We ran MACE-MPA-0 (machine-learned potential) on cubic RbPbBr3 (space group Pm-3m) (on the lattice of CsPbBr3) and found that its G_H is 6.93 GPa, its VRH Young's modulus is 18.58 GPa, its stiffness matrix element C11 is 42.01 GPa, its stiffness matrix element C12 is 8.07 GPa, its stiffness matrix element C44 is 3.42 GPa and its polycrystalline Poisson's ratio ν (Hill average) is 0.340.